formula & space group & system & method & remark & indium-115 isotropic HFC constant [MHz] & axial component of the ¹¹⁵In hyperfine tensor, (A∥ − a$_{iso}$)/2 [MHz] \\
\hline
bixbyite In2O3 & Ia-3 & interstitial O, charge -1, spin 1/2, about C1 symmetry, nucleus: In with 7 O at 2.15 to 2.33 Å, 2.15 Å from the atom with the most spin & r2SCAN on HSE06 geometries & this charge is never the stable one; the isotropic part lacks core polarization & -155 & -3.20 \\
GaInO$_{4}$Zn & P2/m, No. 10 & V$_{Zn}$–H$_{i}$ pair, Ga and Zn ordered in rows, charge 0, spin 1/2, about C1 symmetry, nucleus: In with 6 O at 2.14 to 2.24 Å, 3.08 Å from the atom with the most spin & DD-PBE0 on HSE06 geometries & this charge is never the stable one; the isotropic part lacks core polarization & -19.5 & -0.69 \\